At the HSE06 level, interstitial H in the Si₄O₅N₂/Si(001) interface region (1.3 Å into the Si from interface 1, bonded to 1 N at charge +1, bonded to 1 Si at charge -1, Fermi level at the VBM of Si, against H2 molecules) (remark: one site in one model; its depth differs with its charge; not checked against measurements) shows a defect formation energy in charge state +1 of -0.25 eV.
At the r2SCAN level, polar orthorhombic (Pca21) ZrO2 with Sr on 3.12% of the cation sites, compensating vacancies on 1.56% of the O sites and uncompensated vacancies on 3.12% of the O sites (stress-free, one quasi-random Zr31SrO61 cell) (remark: not checked against measurements) shows a bulk modulus (Voigt–Reuss–Hill average) of 192 GPa and a Hill average of the shear modulus, μH of 94 GPa.
At the HSE06 level, O_N–Zr_Al in AlN (charge +1, spin 1/2, about Cs symmetry, nucleus: Al with 4 N at 1.88 to 1.90 Å, 3.28 Å from the atom with the most spin, mean of 2 alike) (remark: the isotropic part lacks core polarization) shows a smallest-magnitude principal component of A(²⁷Al) of 2.60 MHz, an intermediate-magnitude principal component of A(²⁷Al) of 3.53 MHz and a largest-magnitude principal value of the ²⁷Al hyperfine tensor of 5.32 MHz.
At the r2SCAN ΔSCF on r2SCAN+rVV10 geometries level, an I atom (in HfI3; bonded to Hf) of reacted HfI4 (split into HfI3 (on Co and Si) and I (on Co and Si)) on Si-terminated bare CoSi₂(111) surface (outermost trilayer Si-Co-Si) (0.91 nm⁻² coverage) (remark: not checked against measurements; other products may be lower) shows a ΔBE(I 3d5/2) vs. I bonded to Hf in HfI₄(g) (adsorbate-free surface work function Φ added) of -2.13 eV, an I 3d5/2 BE shift, initial-state part (adsorbate-free surface WF added, reference: I bonded to Hf in gas-phase HfI₄) of -0.11 eV and an I 3d5/2 BE shift due to final-state effects, referenced to I bound to Hf in HfI₄ vapor (WF of the adsorbate-free surface added to the BE) of -2.02 eV.
According to rev-vdW-DF2, Zn(C2H5)2 adsorbed on Mo(110) precovered with 3.6 N(CH3)2 per nm² (1.12 nm² cell) (remark: the layer rearranges into a higher form than its reference, and a lower one may exist; an adsorbed state may be short-lived) has a shortest adsorbate-to-substrate Zn–Mo bond distance of 2.63 angstrom, a shortest adsorbate-to-substrate C–Mo bond distance of 2.49 angstrom, a longest Zn–C bond in the adsorbed species of 2.10 angstrom and a d(C–C) in the adsorbate of 1.53 angstrom.
According to HSE06, oxygen vacancy with 2 incorporated fluorine atoms near the interface of monoclinic HfO₂(001) on amorphous SiO₂ (d_int = 0.6 Å (in a-SiO₂, from interface #1)) (remark: one site in one model; not checked against measurements) has a binding energy (positive if bound) relative to 2 separate atoms of interstitial F 4.7 Å into the amorphous SiO2 (Fermi level at the VBM of monoclinic HfO2) of 6.05 eV, a binding energy (positive if bound) relative to 2 separate atoms of interstitial F 4.7 Å into the amorphous SiO2 (Fermi level at mid-gap of monoclinic HfO2) of 4.00 eV and a binding energy (positive if bound) relative to 2 separate atoms of interstitial F 4.7 Å into the amorphous SiO2 (Fermi level at the CBM of monoclinic HfO2) of 1.51 eV.
At the DD-r2SCAN level, Ag_Zn–Na_Zn in cubic ZnS (most stable geometry for each charge state) (remark: the pair may not be bound; not checked against measurements) shows a charge-state -2 relaxation volume, Fermi level pinned to the valence band edge of 19.5 Å3, a relaxation volume in charge state -2 with the Fermi level at the conduction band minimum of -0.2 Å3, a minimum dE_f/dε over defect orientations for biaxial tensile strain in the (001) plane, q = -2, EF at the VBM of -86 meV/%, a biaxial strain coefficient of the defect formation energy ((001) plane, tensile positive), highest value over all orientations, charge state -2, Fermi energy at the valence-band edge of -62 meV/%, a minimum ∂E_form/∂ε over orientations, uniaxial tension along [110] with lateral relaxation, charge state -2, Fermi level at Ev of -45 meV/% and a maximum strain derivative of the defect formation energy over orientations, uniaxial tension along [110], charge state -2, Fermi level at the VBM of -22 meV/%.
At the HISS level, an interstitial C defect in the near-interface region of an Al₂O₃/4H-SiC(0001) stack (1.0 Å into the amorphous Al2O3 from interface 1, the Si face, (0001), of 4H-SiC against Al2O3, bonded to 1 O + 1 Si at charge +2, bonded to 1 Al + 1 H + 1 O + 1 Si at charge -2) (remark: one site in one model; includes a wider rearrangement of the stack; the defect moves or rebonds away from this site; the same calculation in HSE06 missed its lab check) shows a Hubbard U of the defect level, U_eff, with q = 0 as the middle charge state of 0.73 eV.
At the DD-PBE0 on HSE06 geometries level, S_O–V_O in monoclinic HfO₂ (P2₁/c) (charge -1, spin 1/2, on the O site with 3 Hf at a mean 2.08 Å and the O site with 3 Hf at a mean 2.08 Å, about C1 symmetry, nucleus: S with 4 Hf at 2.37 to 3.03 Å and 1 O at 2.72 Å, part of the defect, 2.37 Å from the atom with the most spin) (remark: this charge is never the stable one) shows a ³³S NQCC of -6.08 MHz and a Voronoi spin population of the atom of 0.036 electrons.
At the r2SCAN molecular dynamics level, one impact of a neutral 50 eV Ar atom on clean Si(100)-p(2×2) (buckled dimers) + 13.5 F/nm² (0° incidence, aimed 0.1 Å from the midpoint of the widest opening between the uppermost atoms, line of flight 1.44 Å from a F atom lying 0.5 Å beneath the top and 0.89 Å from a Si atom lying 3.5 Å beneath the top, T_slab = 0 K, depths below the topmost host atom (negative above)) (remark: the slab is thin for this impact; one trajectory, not a mean) shows a projectile depth after 515.3 fs of 4.25 angstrom.
According to optB88-vdW//rev-vdW-DF2, MoH2Cp2 adsorbed on Mo/Si-terminated tetragonal MoSi2(110) (remark: the same calculation in rev-vdW-DF2 missed its lab check on binding energies) has a harmonic Gibbs free energy of adsorption at 10 Pa and 200 °C of -1.56 eV, a harmonic Gibbs free energy of adsorption at 10 Pa and 300 °C of -1.29 eV and a harmonic Gibbs free energy of adsorption at 10 Pa and 400 °C of -1.02 eV.
At the HSE06-D3(BJ)//r2SCAN+rVV10 with a CCSD(T) cluster correction level, the etch step (*N)2(*NH)SiH + H2O(g) → (*N)(*NH)SiH(OH) + *NH (H2O breaking the Si-N back bond (to *N)) on β-Si₃N₄ (0001) slab, Si-H coverage 6.0 nm⁻² and NH coverage 6.0 nm⁻² (1.50 nm² surface cell) (remark: not checked against measurements) shows a reactant adsorption energy (negative if bound) of -0.35 eV and an energy of the product state with respect to the non-interacting reactants of 0.66 eV.
According to LC-ωPBE-D3(BJ)/SMD//B3LYP-D4, the aqueous cleavage of the Si-N bond of Si(NH2)2(OH)-N(SiH3)2 (a cluster model of silicon nitride) by H2F3⁻ (3 further explicit waters, etchant at 1 mol/L, associative path) (remark: this method missed its lab check) has a ΔG_IM4 relative to the sum of the isolated reactants (adduct, T = 25 °C) of -4.4 kJ mol⁻¹, a Gibbs free energy of the fifth intermediate (adduct) relative to the separated reactants at 25 °C of -16.2 kJ mol⁻¹, a Gibbs energy of the sixth activated complex (Si-N cleavage) minus the summed Gibbs energies of the isolated reactants at 25 °C of -1.7 kJ mol⁻¹ and a G_rel of the product complex (25 °C, reference: infinitely separated reactants) of -93.7 kJ mol⁻¹.
According to RPBE//r2SCAN+rVV10, the etch step SF4(g) → F (on 2 In) + SF3 (on 1 O) (SF4 breaking its S-F bond) on bare bixbyite In2O3(111) (1.78 nm² cell) (remark: not checked against measurements) has a reactant adsorption energy (negative if bound) of 0.28 eV and an energy of the product state with respect to the non-interacting reactants of -0.95 eV.
At the HSE06 on r2SCAN geometries level, an O atom (bonded to 1 In and 2 Ga; 2.61 Å from the defect) at interstitial H (charge -1; as H on metal; nearest metals Ga at 1.7 Å, In at 2.1 Å, Ga at 2.5 Å, Ga at 3.1 Å and Ga at 3.4 Å) in a-InGaO (In:Ga = 1:2) (remark: such values missed their lab check; a learned potential made the glass; usually not the lowest form at this charge) shows a NQCC C_Q for ¹⁷O of 5.38 MHz.
According to harmonic transition-state theory on rev-vdW-DF2, the reaction Ir(hfac)(CO)2* → Ir(hfac)(CO)* + CO* on Ir(211) precovered with 7.7 CO per nm² (1.82 nm² cell, hfac: hexafluoroacetylacetonate) (remark: this method missed its lab check on clean surfaces' barriers; it may split as it lands; may be too fast, as any rise to the separated fragments isn't counted) has a log10 of the rate constant of the forward reaction in s⁻¹ at 200 °C of 11.2, a log10 of the rate constant of the forward reaction in s⁻¹ at 300 °C of 11.5 and a log10 of the rate constant of the forward reaction in s⁻¹ at 400 °C of 11.8.
At the ωB97M-V//ωB97X-D3(BJ) level, gaseous Cr(CO)5(PF3) (name: pentacarbonyl(trifluorophosphine)chromium) (remark: not checked against measurements) shows an AEA of 0.47 eV and a first VDE of the corresponding monoanion of 3.15 eV.
According to RPBE//r2SCAN+rVV10, the reaction O-AlMe(OiPr)* + OH → O-AlMe(OCMe2)* + H2O (hydrogen abstraction by a radical; following O-H* + AlMe2(OiPr) → O-AlMe(OiPr)* + CH4; the grafted Al is bonded to one O and one OH of the surface) on α-cristobalite SiO₂(101) with a single-silanol density of 4.9 nm⁻² (1.63 nm² supercell) (remark: not checked against measurements) has an E_rxn (non-interacting reactants to non-interacting products) of -1.21 eV, an energy of the adsorbed products relative to the separated reactants, prior to desorption of -1.57 eV and an energy cost of releasing the product molecule from the surface into the gas phase of 0.36 eV.
At the PBEsol level, HfO₂:Sc,V (9.38 and 9.38 cat%, respectively) in the monoclinic P21/c phase (no applied stress, one SQS realization with cell contents Hf₂₆Sc₃V₃O₆₄) (remark: not checked against measurements) shows an energy relative to the polar orthorhombic Pca2_1 phase of -46.9 meV per formula unit.
According to PBEsol on rescaled r2SCAN geometries, migration of the C interstitial in ZrB₂ (P6/mmm) (pathway passes through substitutional C on the B site, with the B atom kicked out) (remark: not checked against measurements) has a migration energy Em within the (001) plane excluding ZPE of 1.19 eV and an Em in the (001) plane (incl. r2SCAN ZPE) of 1.13 eV.
According to r2SCAN, Co on Al's site in ScAl (Pm-3m) (remark: not checked against measurements) has a defect formation energy of dissolved Co, chemical potentials fixed by bulk Co and bulk Al of 0.04 eV.
According to r2SCAN+rVV10, the reaction Zn-O + H2O → Zn-OH + H-O of one molecule with one Zn-O bond in glassy ZnSnO₃ (at one typical 2.06 Å bond of the attacked ZnO5 unit, leaving-group O attached to 2 Sn and 2 Zn, its other bonds at 104°, 109° and 110° to this one) (remark: barely checked against measurements; a learned potential made the glass; other bonds change too; probably about 0.2 eV too low, to judge by coupled cluster on molecules; the search is unsure in glasses with a metal; the highest of 2 saddles; the H passes by way of another atom; a higher saddle may lie on the way) has a reaction barrier measured from the molecule's most stable state beside the bond of 0.34 eV.
According to r2SCAN, zinc interstitial at the Ga-core Lomer edge dislocation in GaAs (F4̄3m) (Burgers vector 1/2⟨110⟩, line along ⟨110⟩, glide plane (001), core structure: 5/7 ring, one defect per 16.0 Å of line) (remark: this method missed its lab check in Si; may be much too strong, as the cell's other dislocations add to the shear; includes the potential of a charged line, which depends on the cell; the crystal between the cell's cores is strongly sheared) has a defect–dislocation binding energy for q = +1, positive for attraction of 1.58 eV.
According to r2SCAN, an O atom (bonded to 1 In and 3 Zn; 2.78 Å from the defect) at interstitial H (charge +1; as a hydroxyl; nearest metals In at 2.7 Å, Zn at 2.7 Å, In at 2.8 Å, In at 2.9 Å and In at 3.2 Å) in amorphous In-Zn oxide (In:Zn = 5:1) (remark: not checked against measurements; a learned potential made the glass; includes a lasting rearrangement of the glass; without the cell's charged background, about 0.2 eV higher per unit of positive charge; with the core hole its sign may differ) has an O 1s XPS binding energy shift (initial-state approximation) referenced to the mean of all O sites in the defect-free film of -0.25 eV and an initial-state chemical shift of the O 1s XPS binding energy from the same atom's defect-free value of -0.34 eV.